formula & case & functional & remark & activation barrier (from the adsorbed state) [eV] & transition-state energy (relative to the separated reactants) [eV] & reverse barrier (from the adsorbed products) [eV] & overall barrier (largest rise from any state to a later one, desorption included) [eV] \\
\hline
amorphous SiO2 with 4.1 OH per nm² & etch step (*O)Si(OH)3 + H2O(g) + H2O(g) → *OH + H2O(g) + Si(OH)4(g) (H2O breaking the last Si-O back bond, with a second H2O as the proton's relay; once the site has reacted with 1 H2O), at a site where one Si atom starts bonded to O at 1.61, O at 1.62, O at 1.63, O at 1.64 Å, 1.45 nm² cell & ωB97M-V//r²SCAN+rVV10 with a CCSD(T) cluster correction & r2SCAN+rVV10 missed its lab check on barriers; a higher saddle may lie on the way; one patch of a glass that a learned potential made; one site of one small amorphous model; the surface is metastable, as it has a lower form & 1.92 & 0.68 & 1.62 & 2.03 \\